First-principles data

FeTa2S6 in C2/m, sheet, 2 layers | rVV10 | work function φ: 5.69 eV
V3Ru in Cmcm, #63, (001) face, 8.4 Å film | DFT-PBEsol | work function φ: 4.75 eV